Compound  Symmetry  Method  Result  expt.
VS2  Fmm2, no. 42  r2SCAN+rVV10  energy above the convex hull 18 meV atom⁻¹; cohesion energy 4.74 eV/atom; volumetric mass density 3.56 g/cm3  -
half-Heusler ZrPtSn  -  r²SCAN  energy above the convex hull 0.0 meV atom⁻¹; cohesion energy 6.03 eV/atom; volumetric mass density 10.37 g/cm3; heat of formation with spin-orbit effects included -1.149 eV/atom  -
cotunnite-type SnCl2  -  r2SCAN+rVV10  energy above the convex hull 0.0 meV atom⁻¹; cohesion energy 3.25 eV/atom; volumetric mass density 4.01 g/cm3; heat of formation with spin-orbit effects included -1.207 eV/atom  cohesive energy = 870.6 kJ/mol (atomisation enthalpy at 298 K), density = 3.95 g/cm³ (orthorhombic, 298 K), formation enthalpy = -325.1 kJ/mol (298 K)
Li3NbO4  P2/c, no. 13  r²SCAN  energy above the convex hull 6 meV atom⁻¹; cohesion energy 5.44 eV/atom; volumetric mass density 3.97 g/cm3  -